Calculated properties

ωB97M-V/SMD//B3LYP-D4 with no outer waters run on aqueous [Cr(NO3)(H2O)5]²⁺, octahedral, quartet, ligand bound by 1 O; ligand, in any protonation state: nitrate finished: Wiberg bond index (WBI) for Cr–O(ligand) = 0.42, lowest Cr–OH2 Wiberg bond index = 0.34, highest Wiberg bond index (WBI) between Cr and a coordinated water molecule = 0.38
ωB97M-V/SMD//B3LYP-D4 with no outer waters run on aqueous [Cr(HO2)(OH)(H2O)4]⁺, octahedral, quartet, ligand bound by 1 O, protonated at O; ligand, in any protonation state: peroxide finished: Wiberg bond index (WBI) for Cr–O(ligand) = 0.63, Wiberg bond index (WBI) between Cr and the hydroxo ligand = 0.60, lowest Cr–OH2 Wiberg bond index = 0.25, highest Wiberg bond index (WBI) between Cr and a coordinated water molecule = 0.31